Computed values

Calculations on Sc_Mo in rhombohedral molybdenum disulfide with r2SCAN+rVV10 yield a Bader charge of the Sc atom (defect charge -1) of 1.67 e, a Bader charge of the Sc atom (defect charge -2) of 1.65 e and a Bader charge of the Sc atom (defect charge -3) of 1.63 e. Calculations on Sc on Al's site in YAl3N4 [Cm] (an ordered alloy, on the 2a site with 4 N neighbours at a mean 1.95 Å) with r2SCAN meta-GGA yield a Bader charge of the Sc atom (defect charge 0) of 1.89 e.